Computed values

diffusion of the interstitial O along the Σ3 (111)[1-10] symmetric tilt grain boundary in CsCl-type NiAl / GGA-PBEsol (remark: not checked against measurements) / point-defect segregation energy from bulk NiAl (negative if exothermic): -1.32 eV